Relaxed structures from a DFT study of these cases:
- a 2-atom Bi cluster on Al(111)
- a single Bi adatom on Al(111)
- a 3-atom Bi cluster on Al(111)
- a 4-atom Bi cluster on Al(111)
- a 5-atom Bi cluster on Al(111)
- a 6-atom Bi cluster on Al(111)

They can include metastable forms and reference structures, such as a clean host or a free molecule. Learned potentials proposed many of the starting structures, and made any amorphous part.

A slab (Al64Bi), relaxed in r2SCAN+rVV10 with the first 32 atoms held:
65
Lattice="11.284 0 0 5.642 9.7722 0 0 0 25.4" pbc="T T F"
Al 1.41 0.814 2
Al 4.232 0.814 2
Al 7.052 0.814 2
Al 9.874 0.814 2
Al 2.821 3.257 2
Al 5.642 3.257 2
Al 8.463 3.257 2
Al 11.284 3.257 2
Al 4.232 5.7 2
Al 7.052 5.7 2
Al 9.874 5.7 2
Al 12.694 5.7 2
Al 5.642 8.143 2
Al 8.463 8.143 2
Al 11.284 8.143 2
Al 14.105 8.143 2
Al 2.821 1.629 4.303
Al 5.642 1.629 4.303
Al 8.463 1.629 4.303
Al 11.284 1.629 4.303
Al 4.232 4.072 4.303
Al 7.052 4.072 4.303
Al 9.874 4.072 4.303
Al 12.694 4.072 4.303
Al 5.642 6.515 4.303
Al 8.463 6.515 4.303
Al 11.284 6.515 4.303
Al 14.105 6.515 4.303
Al 7.052 8.958 4.303
Al 9.874 8.958 4.303
Al 12.694 8.958 4.303
Al 15.516 8.958 4.303
Al 0.003 0 6.564
Al 8.465 0 6.563
Al 1.415 2.446 6.563
Al 4.233 2.447 6.568
Al 7.054 2.445 6.563
Al 9.877 2.445 6.574
Al 2.829 4.891 6.584
Al 5.64 4.891 6.587
Al 8.465 4.889 6.564
Al 11.289 4.889 6.563
Al 4.234 7.325 6.587
Al 7.055 7.331 6.569
Al 9.877 7.343 6.644
Al 12.699 7.329 6.568
Al 8.477 9.769 6.644
Al 11.276 9.768 6.646
Al 1.39 0.832 8.867
Al 7.081 0.831 8.866
Al 9.876 0.821 8.877
Al 2.808 3.279 8.886
Al 5.663 3.279 8.886
Al 8.47 3.257 8.877
Al 11.285 3.258 8.874
Al 4.236 5.703 8.897
Al 7.05 5.681 8.888
Al 9.877 5.674 8.867
Al 12.706 5.678 8.886
Al 5.624 8.151 8.888
Al 14.133 8.152 8.886
Al 4.235 0.924 8.961
Al 8.376 8.094 8.962
Al 11.38 8.092 8.962
Bi 9.876 8.961 11.129

A slab (Al64Bi), relaxed in RPBE with the first 32 atoms held:
65
Lattice="11.4993 0 0 5.7497 9.9587 0 0 0 25.8846" pbc="T T F"
Al 1.437 0.83 2.038
Al 4.313 0.83 2.038
Al 7.187 0.83 2.038
Al 10.062 0.83 2.038
Al 2.875 3.319 2.038
Al 5.75 3.319 2.038
Al 8.624 3.319 2.038
Al 11.499 3.319 2.038
Al 4.313 5.809 2.038
Al 7.187 5.809 2.038
Al 10.062 5.809 2.038
Al 12.936 5.809 2.038
Al 5.75 8.298 2.038
Al 8.625 8.298 2.038
Al 11.499 8.298 2.038
Al 14.374 8.298 2.038
Al 2.875 1.66 4.385
Al 5.75 1.66 4.385
Al 8.625 1.66 4.385
Al 11.499 1.66 4.385
Al 4.313 4.15 4.385
Al 7.187 4.15 4.385
Al 10.062 4.15 4.385
Al 12.936 4.15 4.385
Al 5.75 6.639 4.385
Al 8.625 6.639 4.385
Al 11.499 6.639 4.385
Al 14.374 6.639 4.385
Al 7.187 9.129 4.385
Al 10.062 9.129 4.385
Al 12.936 9.129 4.385
Al 15.812 9.129 4.385
Al 0.002 0.001 6.668
Al 8.621 0.001 6.667
Al 1.437 2.486 6.668
Al 4.312 2.485 6.678
Al 7.186 2.486 6.668
Al 10.061 2.489 6.674
Al 2.88 4.982 6.69
Al 5.743 4.983 6.69
Al 8.626 4.981 6.667
Al 11.495 4.981 6.668
Al 4.311 7.462 6.689
Al 7.189 7.471 6.678
Al 12.933 7.471 6.678
Al 10.061 7.488 6.774
Al 8.64 9.948 6.774
Al 11.481 9.948 6.774
Al 1.411 0.844 9.006
Al 7.211 0.844 9.006
Al 10.061 0.835 9.011
Al 2.857 3.338 9.022
Al 5.765 3.338 9.021
Al 8.628 3.316 9.011
Al 11.493 3.316 9.011
Al 4.311 5.809 9.043
Al 7.178 5.785 9.022
Al 10.061 5.78 9.007
Al 12.944 5.785 9.022
Al 5.723 8.303 9.021
Al 14.398 8.303 9.021
Al 4.311 0.95 9.151
Al 8.519 8.238 9.151
Al 11.603 8.238 9.151
Bi 10.061 9.128 11.336

A slab (Al64Bi), relaxed in PBEsol with the first 32 atoms held:
65
Lattice="11.3542 0 0 5.6771 9.833 0 0 0 25.558" pbc="T T F"
Al 1.419 0.819 2.012
Al 4.258 0.819 2.012
Al 7.096 0.819 2.012
Al 9.935 0.819 2.012
Al 2.838 3.277 2.012
Al 5.677 3.277 2.012
Al 8.516 3.277 2.012
Al 11.354 3.277 2.012
Al 4.258 5.735 2.012
Al 7.096 5.735 2.012
Al 9.935 5.735 2.012
Al 12.773 5.735 2.012
Al 5.677 8.194 2.012
Al 8.516 8.194 2.012
Al 11.354 8.194 2.012
Al 14.193 8.194 2.012
Al 2.838 1.639 4.33
Al 5.677 1.639 4.33
Al 8.516 1.639 4.33
Al 11.354 1.639 4.33
Al 4.258 4.097 4.33
Al 7.096 4.097 4.33
Al 9.935 4.097 4.33
Al 12.773 4.097 4.33
Al 5.677 6.556 4.33
Al 8.516 6.556 4.33
Al 11.354 6.556 4.33
Al 14.193 6.556 4.33
Al 7.096 9.014 4.33
Al 9.935 9.014 4.33
Al 12.773 9.014 4.33
Al 15.613 9.014 4.33
Al 0.002 0.001 6.595
Al 8.515 0.001 6.594
Al 1.42 2.457 6.594
Al 4.258 2.46 6.6
Al 7.097 2.457 6.594
Al 9.935 2.459 6.601
Al 2.844 4.92 6.616
Al 5.673 4.92 6.616
Al 8.517 4.918 6.594
Al 11.353 4.918 6.594
Al 4.258 7.37 6.616
Al 7.096 7.375 6.6
Al 12.775 7.374 6.6
Al 9.935 7.388 6.682
Al 8.528 9.827 6.682
Al 11.343 9.827 6.683
Al 1.399 0.832 8.912
Al 7.118 0.832 8.911
Al 9.935 0.824 8.913
Al 2.822 3.297 8.924
Al 5.694 3.297 8.924
Al 8.52 3.276 8.913
Al 11.351 3.276 8.913
Al 4.258 5.737 8.939
Al 7.089 5.713 8.924
Al 9.935 5.712 8.912
Al 12.782 5.713 8.924
Al 5.653 8.2 8.924
Al 14.218 8.2 8.924
Al 4.258 0.936 9.011
Al 8.416 8.137 9.011
Al 11.455 8.136 9.011
Bi 9.935 9.014 11.157

A slab (Al64Bi2), relaxed in r2SCAN+rVV10 with the first 32 atoms held:
66
Lattice="11.284 0 0 5.642 9.7722 0 0 0 25.4" pbc="T T F"
Al 1.41 0.814 2
Al 4.232 0.814 2
Al 7.052 0.814 2
Al 9.874 0.814 2
Al 2.821 3.257 2
Al 5.642 3.257 2
Al 8.463 3.257 2
Al 11.284 3.257 2
Al 4.232 5.7 2
Al 7.052 5.7 2
Al 9.874 5.7 2
Al 12.694 5.7 2
Al 5.642 8.143 2
Al 8.463 8.143 2
Al 11.284 8.143 2
Al 14.105 8.143 2
Al 2.821 1.629 4.303
Al 5.642 1.629 4.303
Al 8.463 1.629 4.303
Al 11.284 1.629 4.303
Al 4.232 4.072 4.303
Al 7.052 4.072 4.303
Al 9.874 4.072 4.303
Al 12.694 4.072 4.303
Al 5.642 6.515 4.303
Al 8.463 6.515 4.303
Al 11.284 6.515 4.303
Al 14.105 6.515 4.303
Al 7.052 8.958 4.303
Al 9.874 8.958 4.303
Al 12.694 8.958 4.303
Al 15.516 8.958 4.303
Al 0.003 0 6.576
Al 8.461 0.001 6.563
Al 1.413 2.442 6.574
Al 4.25 2.434 6.619
Al 7.038 2.434 6.642
Al 9.868 2.447 6.573
Al 2.824 4.885 6.576
Al 5.644 4.885 6.576
Al 8.454 4.893 6.581
Al 11.278 4.891 6.574
Al 4.236 7.328 6.593
Al 7.053 7.329 6.574
Al 9.873 7.349 6.644
Al 12.693 7.332 6.564
Al 8.479 9.762 6.618
Al 5.632 0.007 6.699
Al 1.394 0.84 8.877
Al 7.164 0.764 8.944
Al 9.912 0.827 8.877
Al 2.791 3.261 8.877
Al 8.469 3.268 8.893
Al 11.273 3.266 8.887
Al 4.223 5.701 8.899
Al 7.04 5.707 8.898
Al 9.865 5.692 8.904
Al 12.703 5.663 8.875
Al 8.379 8.14 8.945
Al 14.146 8.122 8.889
Al 5.637 8.152 8.899
Al 4.181 0.841 8.98
Al 5.603 3.328 8.951
Al 11.386 8.074 8.951
Bi 5.91 1.678 11.257
Bi 9.96 8.721 11.259

A slab (Al64Bi2), relaxed in RPBE with the first 32 atoms held:
66
Lattice="11.4993 0 0 5.7497 9.9587 0 0 0 25.8846" pbc="T T F"
Al 1.437 0.83 2.038
Al 4.313 0.83 2.038
Al 7.187 0.83 2.038
Al 10.062 0.83 2.038
Al 2.875 3.319 2.038
Al 5.75 3.319 2.038
Al 8.624 3.319 2.038
Al 11.499 3.319 2.038
Al 4.313 5.809 2.038
Al 7.187 5.809 2.038
Al 10.062 5.809 2.038
Al 12.936 5.809 2.038
Al 5.75 8.298 2.038
Al 8.625 8.298 2.038
Al 11.499 8.298 2.038
Al 14.374 8.298 2.038
Al 2.875 1.66 4.385
Al 5.75 1.66 4.385
Al 8.625 1.66 4.385
Al 11.499 1.66 4.385
Al 4.313 4.15 4.385
Al 7.187 4.15 4.385
Al 10.062 4.15 4.385
Al 12.936 4.15 4.385
Al 5.75 6.639 4.385
Al 8.625 6.639 4.385
Al 11.499 6.639 4.385
Al 14.374 6.639 4.385
Al 7.187 9.129 4.385
Al 10.062 9.129 4.385
Al 12.936 9.129 4.385
Al 15.812 9.129 4.385
Al 0.004 0 6.673
Al 8.614 0.005 6.667
Al 1.443 2.487 6.672
Al 4.336 2.474 6.733
Al 10.054 2.495 6.674
Al 2.877 4.976 6.673
Al 5.752 4.974 6.677
Al 8.616 4.984 6.685
Al 11.491 4.984 6.674
Al 4.316 7.467 6.688
Al 7.193 7.469 6.676
Al 12.927 7.476 6.667
Al 8.65 9.946 6.733
Al 7.162 2.472 6.772
Al 10.065 7.5 6.772
Al 5.738 0.007 6.853
Al 10.097 0.843 8.998
Al 1.416 0.854 9.007
Al 2.843 3.326 9.007
Al 8.621 3.331 9.038
Al 11.484 3.328 9.015
Al 4.303 5.811 9.031
Al 7.173 5.818 9.02
Al 10.05 5.807 9.037
Al 12.942 5.772 8.999
Al 5.744 8.306 9.031
Al 14.417 8.274 9.017
Al 7.31 0.766 9.128
Al 5.696 3.398 9.129
Al 11.614 8.225 9.129
Al 8.53 8.307 9.127
Al 4.246 0.87 9.164
Bi 6.025 1.7 11.47
Bi 10.164 8.883 11.47

A slab (Al64Bi2), relaxed in PBEsol with the first 32 atoms held:
66
Lattice="11.3542 0 0 5.6771 9.833 0 0 0 25.558" pbc="T T F"
Al 1.419 0.819 2.012
Al 4.258 0.819 2.012
Al 7.096 0.819 2.012
Al 9.935 0.819 2.012
Al 2.838 3.277 2.012
Al 5.677 3.277 2.012
Al 8.516 3.277 2.012
Al 11.354 3.277 2.012
Al 4.258 5.735 2.012
Al 7.096 5.735 2.012
Al 9.935 5.735 2.012
Al 12.773 5.735 2.012
Al 5.677 8.194 2.012
Al 8.516 8.194 2.012
Al 11.354 8.194 2.012
Al 14.193 8.194 2.012
Al 2.838 1.639 4.33
Al 5.677 1.639 4.33
Al 8.516 1.639 4.33
Al 11.354 1.639 4.33
Al 4.258 4.097 4.33
Al 7.096 4.097 4.33
Al 9.935 4.097 4.33
Al 12.773 4.097 4.33
Al 5.677 6.556 4.33
Al 8.516 6.556 4.33
Al 11.354 6.556 4.33
Al 14.193 6.556 4.33
Al 7.096 9.014 4.33
Al 9.935 9.014 4.33
Al 12.773 9.014 4.33
Al 15.613 9.014 4.33
Al 0.003 0.001 6.603
Al 8.512 0.002 6.589
Al 4.277 2.449 6.649
Al 1.422 2.457 6.601
Al 9.928 2.463 6.602
Al 2.84 4.914 6.603
Al 5.679 4.915 6.603
Al 8.508 4.922 6.613
Al 11.347 4.921 6.602
Al 4.262 7.373 6.618
Al 7.098 7.374 6.602
Al 12.77 7.377 6.59
Al 8.533 9.822 6.649
Al 5.666 0.006 6.738
Al 7.079 2.447 6.68
Al 9.936 7.397 6.681
Al 1.402 0.843 8.916
Al 9.972 0.832 8.908
Al 2.81 3.281 8.916
Al 8.515 3.287 8.944
Al 11.341 3.286 8.921
Al 4.249 5.737 8.935
Al 7.083 5.743 8.931
Al 9.926 5.734 8.946
Al 12.781 5.699 8.908
Al 5.672 8.201 8.935
Al 14.235 8.171 8.923
Al 7.212 0.759 8.988
Al 4.202 0.852 9.023
Al 5.632 3.354 8.999
Al 11.465 8.125 8.991
Al 8.427 8.194 8.997
Bi 5.937 1.672 11.288
Bi 10.034 8.787 11.288

A slab (Al64Bi3), relaxed in r2SCAN+rVV10 with the first 32 atoms held:
67
Lattice="11.284 0 0 5.642 9.7722 0 0 0 25.4" pbc="T T F"
Al 1.41 0.814 2
Al 4.232 0.814 2
Al 7.052 0.814 2
Al 9.874 0.814 2
Al 2.821 3.257 2
Al 5.642 3.257 2
Al 8.463 3.257 2
Al 11.284 3.257 2
Al 4.232 5.7 2
Al 7.052 5.7 2
Al 9.874 5.7 2
Al 12.694 5.7 2
Al 5.642 8.143 2
Al 8.463 8.143 2
Al 11.284 8.143 2
Al 14.105 8.143 2
Al 2.821 1.629 4.303
Al 5.642 1.629 4.303
Al 8.463 1.629 4.303
Al 11.284 1.629 4.303
Al 4.232 4.072 4.303
Al 7.052 4.072 4.303
Al 9.874 4.072 4.303
Al 12.694 4.072 4.303
Al 5.642 6.515 4.303
Al 8.463 6.515 4.303
Al 11.284 6.515 4.303
Al 14.105 6.515 4.303
Al 7.052 8.958 4.303
Al 9.874 8.958 4.303
Al 12.694 8.958 4.303
Al 15.516 8.958 4.303
Al 2.82 0.012 6.57
Al 11.289 0.014 6.566
Al 4.223 2.444 6.572
Al 7.076 2.433 6.621
Al 12.692 2.448 6.642
Al 5.64 4.883 6.568
Al 8.467 4.88 6.569
Al 11.283 4.882 6.572
Al 14.094 4.878 6.57
Al 7.057 7.331 6.581
Al 9.884 7.335 6.568
Al 15.508 7.339 6.563
Al 12.703 7.359 6.629
Al 11.314 9.768 6.609
Al 8.454 0.008 6.683
Al 9.868 2.433 6.654
Al 4.253 0.818 8.832
Al 12.688 5.735 8.838
Al 1.442 0.738 8.93
Al 9.931 0.741 8.904
Al 2.891 3.314 8.944
Al 5.631 3.261 8.88
Al 11.206 3.325 8.931
Al 4.252 5.686 8.867
Al 7.052 5.701 8.875
Al 9.857 5.727 8.874
Al 5.676 8.113 8.872
Al 8.472 8.143 8.879
Al 11.218 8.149 8.943
Al 14.203 8.08 8.948
Al 7.019 0.846 8.979
Al 8.418 3.328 8.974
Bi 12.671 2.447 11.138
Bi 8.787 1.663 11.281
Bi 12.791 8.749 11.264

A slab (Al64Bi3), relaxed in r2SCAN+rVV10 with the first 32 atoms held:
67
Lattice="11.284 0 0 5.642 9.7722 0 0 0 25.4" pbc="T T F"
Al 1.41 0.814 2
Al 4.232 0.814 2
Al 7.052 0.814 2
Al 9.874 0.814 2
Al 2.821 3.257 2
Al 5.642 3.257 2
Al 8.463 3.257 2
Al 11.284 3.257 2
Al 4.232 5.7 2
Al 7.052 5.7 2
Al 9.874 5.7 2
Al 12.694 5.7 2
Al 5.642 8.143 2
Al 8.463 8.143 2
Al 11.284 8.143 2
Al 14.105 8.143 2
Al 2.821 1.629 4.303
Al 5.642 1.629 4.303
Al 8.463 1.629 4.303
Al 11.284 1.629 4.303
Al 4.232 4.072 4.303
Al 7.052 4.072 4.303
Al 9.874 4.072 4.303
Al 12.694 4.072 4.303
Al 5.642 6.515 4.303
Al 8.463 6.515 4.303
Al 11.284 6.515 4.303
Al 14.105 6.515 4.303
Al 7.052 8.958 4.303
Al 9.874 8.958 4.303
Al 12.694 8.958 4.303
Al 15.516 8.958 4.303
Al 5.646 0 6.571
Al 8.467 0.01 6.648
Al 4.232 2.45 6.572
Al 7.072 2.43 6.618
Al 12.683 2.446 6.566
Al 5.636 4.895 6.577
Al 8.481 4.867 6.612
Al 11.262 4.866 6.629
Al 14.106 4.902 6.574
Al 7.043 7.325 6.572
Al 9.872 7.32 6.573
Al 12.692 7.331 6.571
Al 15.51 7.327 6.637
Al 8.462 9.769 6.585
Al 16.917 9.762 6.565
Al 9.863 2.45 6.677
Al 7.061 5.678 8.843
Al 12.661 5.687 8.843
Al 1.46 0.802 8.876
Al 4.234 0.815 8.879
Al 9.971 0.801 8.895
Al 2.847 3.25 8.874
Al 11.389 3.205 8.946
Al 5.636 3.261 8.879
Al 9.838 5.755 8.945
Al 8.473 8.136 8.887
Al 11.254 8.141 8.881
Al 5.729 8.155 8.925
Al 14.005 8.171 8.918
Al 6.971 0.813 8.967
Al 8.421 3.267 8.974
Al 4.22 5.619 8.955
Bi 15.491 7.394 11.139
Bi 8.6 1.314 11.273
Bi 10.098 4.088 11.261

A slab (Al64Bi3), relaxed in RPBE with the first 32 atoms held:
67
Lattice="11.4993 0 0 5.7497 9.9587 0 0 0 25.8846" pbc="T T F"
Al 1.437 0.83 2.038
Al 4.313 0.83 2.038
Al 7.187 0.83 2.038
Al 10.062 0.83 2.038
Al 2.875 3.319 2.038
Al 5.75 3.319 2.038
Al 8.624 3.319 2.038
Al 11.499 3.319 2.038
Al 4.313 5.809 2.038
Al 7.187 5.809 2.038
Al 10.062 5.809 2.038
Al 12.936 5.809 2.038
Al 5.75 8.298 2.038
Al 8.625 8.298 2.038
Al 11.499 8.298 2.038
Al 14.374 8.298 2.038
Al 2.875 1.66 4.385
Al 5.75 1.66 4.385
Al 8.625 1.66 4.385
Al 11.499 1.66 4.385
Al 4.313 4.15 4.385
Al 7.187 4.15 4.385
Al 10.062 4.15 4.385
Al 12.936 4.15 4.385
Al 5.75 6.639 4.385
Al 8.625 6.639 4.385
Al 11.499 6.639 4.385
Al 14.374 6.639 4.385
Al 7.187 9.129 4.385
Al 10.062 9.129 4.385
Al 12.936 9.129 4.385
Al 15.812 9.129 4.385
Al 5.761 0.002 6.669
Al 4.316 2.496 6.668
Al 7.217 2.469 6.727
Al 12.92 2.493 6.665
Al 11.472 4.949 6.747
Al 5.745 4.986 6.673
Al 8.649 4.95 6.722
Al 14.379 4.997 6.679
Al 7.175 7.463 6.67
Al 10.063 7.454 6.668
Al 12.943 7.47 6.674
Al 17.232 9.946 6.673
Al 8.624 9.957 6.678
Al 8.637 0.017 6.783
Al 10.05 2.497 6.82
Al 15.807 7.468 6.78
Al 1.488 0.825 9
Al 4.304 0.848 9.006
Al 2.9 3.328 8.995
Al 5.735 3.345 9.003
Al 7.189 5.8 8.954
Al 12.893 5.805 8.976
Al 8.627 8.303 9.011
Al 11.452 8.317 8.999
Al 10.178 0.826 9.067
Al 7.082 0.861 9.141
Al 11.622 3.264 9.122
Al 4.294 5.74 9.122
Al 10.013 5.884 9.11
Al 5.85 8.32 9.089
Al 14.233 8.358 9.082
Al 8.554 3.347 9.151
Bi 15.766 7.582 11.325
Bi 8.773 1.317 11.478
Bi 10.273 4.157 11.452

A slab (Al64Bi3), relaxed in PBEsol with the first 32 atoms held:
67
Lattice="11.3542 0 0 5.6771 9.833 0 0 0 25.558" pbc="T T F"
Al 1.419 0.819 2.012
Al 4.258 0.819 2.012
Al 7.096 0.819 2.012
Al 9.935 0.819 2.012
Al 2.838 3.277 2.012
Al 5.677 3.277 2.012
Al 8.516 3.277 2.012
Al 11.354 3.277 2.012
Al 4.258 5.735 2.012
Al 7.096 5.735 2.012
Al 9.935 5.735 2.012
Al 12.773 5.735 2.012
Al 5.677 8.194 2.012
Al 8.516 8.194 2.012
Al 11.354 8.194 2.012
Al 14.193 8.194 2.012
Al 2.838 1.639 4.33
Al 5.677 1.639 4.33
Al 8.516 1.639 4.33
Al 11.354 1.639 4.33
Al 4.258 4.097 4.33
Al 7.096 4.097 4.33
Al 9.935 4.097 4.33
Al 12.773 4.097 4.33
Al 5.677 6.556 4.33
Al 8.516 6.556 4.33
Al 11.354 6.556 4.33
Al 14.193 6.556 4.33
Al 7.096 9.014 4.33
Al 9.935 9.014 4.33
Al 12.773 9.014 4.33
Al 15.613 9.014 4.33
Al 2.842 0 6.606
Al 5.684 0.003 6.598
Al 7.115 2.437 6.641
Al 4.262 2.466 6.605
Al 12.763 2.461 6.593
Al 5.672 4.92 6.604
Al 14.197 4.931 6.608
Al 7.089 7.364 6.594
Al 9.931 7.36 6.598
Al 12.767 7.369 6.586
Al 5.671 9.816 6.588
Al 8.521 0.014 6.682
Al 9.925 2.466 6.707
Al 8.533 4.891 6.655
Al 11.332 4.891 6.671
Al 4.254 7.369 6.682
Al 1.478 0.82 8.903
Al 4.259 0.833 8.915
Al 10.055 0.812 8.909
Al 2.865 3.296 8.919
Al 5.66 3.302 8.929
Al 7.089 5.732 8.882
Al 12.737 5.73 8.89
Al 8.524 8.2 8.919
Al 11.314 8.202 8.905
Al 14.056 8.231 8.925
Al 7.006 0.832 9.033
Al 11.466 3.224 9.004
Al 8.438 3.282 9.009
Al 4.241 5.706 9.033
Al 9.894 5.806 9.002
Al 5.783 8.215 8.957
Bi 15.553 7.673 11.191
Bi 8.715 1.103 11.322
Bi 10.036 4.023 11.269

A slab (Al64Bi4), relaxed in r2SCAN+rVV10 with the first 32 atoms held:
68
Lattice="11.284 0 0 5.642 9.7722 0 0 0 25.4" pbc="T T F"
Al 1.41 0.814 2
Al 4.232 0.814 2
Al 7.052 0.814 2
Al 9.874 0.814 2
Al 2.821 3.257 2
Al 5.642 3.257 2
Al 8.463 3.257 2
Al 11.284 3.257 2
Al 4.232 5.7 2
Al 7.052 5.7 2
Al 9.874 5.7 2
Al 12.694 5.7 2
Al 5.642 8.143 2
Al 8.463 8.143 2
Al 11.284 8.143 2
Al 14.105 8.143 2
Al 2.821 1.629 4.303
Al 5.642 1.629 4.303
Al 8.463 1.629 4.303
Al 11.284 1.629 4.303
Al 4.232 4.072 4.303
Al 7.052 4.072 4.303
Al 9.874 4.072 4.303
Al 12.694 4.072 4.303
Al 5.642 6.515 4.303
Al 8.463 6.515 4.303
Al 11.284 6.515 4.303
Al 14.105 6.515 4.303
Al 7.052 8.958 4.303
Al 9.874 8.958 4.303
Al 12.694 8.958 4.303
Al 15.516 8.958 4.303
Al 0.016 0.002 6.569
Al 2.821 0 6.582
Al 5.675 0.013 6.607
Al 8.448 0.014 6.649
Al 4.224 2.461 6.564
Al 7.075 2.465 6.607
Al 9.871 2.458 6.631
Al 12.7 2.467 6.622
Al 2.824 4.885 6.576
Al 5.649 4.901 6.584
Al 8.463 4.897 6.579
Al 11.281 4.892 6.564
Al 9.881 7.339 6.554
Al 15.516 7.34 6.557
Al 12.707 7.351 6.644
Al 7.059 7.357 6.665
Al 9.898 0.739 8.817
Al 1.433 0.812 8.844
Al 4.251 0.84 8.813
Al 5.621 3.271 8.882
Al 11.255 3.266 8.932
Al 4.222 5.655 8.892
Al 7.053 5.709 8.92
Al 9.879 5.701 8.872
Al 12.69 5.658 8.878
Al 11.249 8.133 8.927
Al 7.023 0.887 8.955
Al 2.836 3.247 8.995
Al 8.433 3.33 8.989
Al 5.596 8.096 8.955
Al 8.535 8.149 8.967
Al 14.151 8.062 8.96
Bi 12.765 8.933 11.24
Bi 9.08 1.731 11.275
Bi 12.55 2.272 11.346
Bi 7.044 8.881 11.27

A slab (Al64Bi4), relaxed in r2SCAN+rVV10 with the first 32 atoms held:
68
Lattice="11.284 0 0 5.642 9.7722 0 0 0 25.4" pbc="T T F"
Al 1.41 0.814 2
Al 4.232 0.814 2
Al 7.052 0.814 2
Al 9.874 0.814 2
Al 2.821 3.257 2
Al 5.642 3.257 2
Al 8.463 3.257 2
Al 11.284 3.257 2
Al 4.232 5.7 2
Al 7.052 5.7 2
Al 9.874 5.7 2
Al 12.694 5.7 2
Al 5.642 8.143 2
Al 8.463 8.143 2
Al 11.284 8.143 2
Al 14.105 8.143 2
Al 2.821 1.629 4.303
Al 5.642 1.629 4.303
Al 8.463 1.629 4.303
Al 11.284 1.629 4.303
Al 4.232 4.072 4.303
Al 7.052 4.072 4.303
Al 9.874 4.072 4.303
Al 12.694 4.072 4.303
Al 5.642 6.515 4.303
Al 8.463 6.515 4.303
Al 11.284 6.515 4.303
Al 14.105 6.515 4.303
Al 7.052 8.958 4.303
Al 9.874 8.958 4.303
Al 12.694 8.958 4.303
Al 15.516 8.958 4.303
Al 8.458 4.881 6.546
Al 5.636 0 6.571
Al 8.464 0.007 6.579
Al 11.267 0 6.64
Al 4.221 2.442 6.569
Al 7.046 2.441 6.565
Al 9.883 2.429 6.622
Al 12.691 2.444 6.602
Al 5.612 4.888 6.57
Al 11.294 4.866 6.577
Al 14.081 4.866 6.617
Al 7.033 7.346 6.619
Al 9.868 7.327 6.55
Al 12.685 7.326 6.573
Al 15.498 7.334 6.578
Al 8.444 9.764 6.609
Al 8.425 3.3 8.843
Al 9.876 5.698 8.828
Al 1.443 0.768 8.91
Al 4.269 0.818 8.862
Al 7.058 0.847 8.894
Al 5.641 3.264 8.874
Al 11.287 3.275 8.919
Al 4.182 5.668 8.898
Al 7.027 5.711 8.853
Al 12.67 5.753 8.883
Al 5.509 8.117 8.945
Al 8.579 8.119 8.885
Al 11.308 8.177 8.876
Al 14.073 8.184 8.892
Al 9.849 0.844 9.014
Al 2.858 3.193 8.967
Bi 7.101 8.539 11.238
Bi 12.901 3.91 11.428
Bi 9.985 2.488 11.453
Bi 1.076 1.256 12.861

A slab (Al64Bi4), relaxed in RPBE with the first 32 atoms held:
68
Lattice="11.4993 0 0 5.7497 9.9587 0 0 0 25.8846" pbc="T T F"
Al 1.437 0.83 2.038
Al 4.313 0.83 2.038
Al 7.187 0.83 2.038
Al 10.062 0.83 2.038
Al 2.875 3.319 2.038
Al 5.75 3.319 2.038
Al 8.624 3.319 2.038
Al 11.499 3.319 2.038
Al 4.313 5.809 2.038
Al 7.187 5.809 2.038
Al 10.062 5.809 2.038
Al 12.936 5.809 2.038
Al 5.75 8.298 2.038
Al 8.625 8.298 2.038
Al 11.499 8.298 2.038
Al 14.374 8.298 2.038
Al 2.875 1.66 4.385
Al 5.75 1.66 4.385
Al 8.625 1.66 4.385
Al 11.499 1.66 4.385
Al 4.313 4.15 4.385
Al 7.187 4.15 4.385
Al 10.062 4.15 4.385
Al 12.936 4.15 4.385
Al 5.75 6.639 4.385
Al 8.625 6.639 4.385
Al 11.499 6.639 4.385
Al 14.374 6.639 4.385
Al 7.187 9.129 4.385
Al 10.062 9.129 4.385
Al 12.936 9.129 4.385
Al 15.812 9.129 4.385
Al 0.014 0.003 6.685
Al 5.784 0.012 6.723
Al 4.301 2.503 6.668
Al 7.214 2.509 6.719
Al 12.939 2.513 6.745
Al 2.878 4.974 6.676
Al 5.759 4.991 6.686
Al 8.623 4.988 6.684
Al 11.499 4.981 6.664
Al 10.068 7.477 6.656
Al 15.811 7.48 6.66
Al 8.621 9.955 6.691
Al 8.61 0.015 6.781
Al 10.059 2.495 6.761
Al 7.191 7.5 6.786
Al 12.953 7.498 6.766
Al 4.317 0.851 8.944
Al 10.09 0.733 8.984
Al 1.455 0.819 9.001
Al 5.718 3.333 9.019
Al 4.296 5.754 9.011
Al 10.068 5.804 8.987
Al 12.931 5.754 9.008
Al 7.135 0.92 9.121
Al 11.458 3.328 9.093
Al 7.183 5.817 9.059
Al 5.69 8.236 9.116
Al 14.429 8.2 9.127
Al 8.708 8.293 9.127
Al 11.454 8.28 9.091
Al 2.876 3.299 9.165
Al 8.584 3.4 9.158
Bi 13.024 9.12 11.419
Bi 9.271 1.771 11.475
Bi 7.179 9.009 11.455
Bi 12.713 2.252 11.558
